aluminum substituting for silicon at the Σ5 (310)[001] symmetric tilt grain boundary in fluorite NiSi2, Si-site substitution at the site of greatest compression, GB area per solute 0.92 nm² by r2SCAN meta-GGA (remark: not checked against measurements) -> segregation energy relative to a substitutional site in bulk NiSi2 (negative = favorable segregation) 0.28 eV
Ni substituting for Si at the metastable form of the coincidence interface of Si-terminated NiSi2(111) with O-terminated α-quartz SiO2(0001), substituting for Si 2.0 Å from the interface plane, one antisite atom per 0.88 nm², matched at 7:4 surface cells, rotated by 19.1°, SiO2 strained by 2.4% and 2.4% by r2SCAN meta-GGA (remark: not checked against measurements; an idealized interface, with no sites tried inside the SiO2; the partner has distorted; the clean interface may be only metastable) -> segregation energy relative to a substitutional site in bulk NiSi2 (negative = favorable segregation) 1.55 eV
C substituting for Si at the coincidence interface of Si-terminated NiSi2(111) with Ti-terminated TiN(111), substitutional at the Si site under greatest compression, 0.88 nm² per solute, 7:12 supercell matching, rotation 10.9°, in-plane strain in TiN of -2.8% and -2.8% by r2SCAN meta-GGA (remark: not checked against measurements; an idealized interface, with no sites tried inside the TiN; the solute relaxes over 1 Å off that site) -> segregation energy relative to a substitutional site in bulk NiSi2 (negative = favorable segregation) -1.13 eV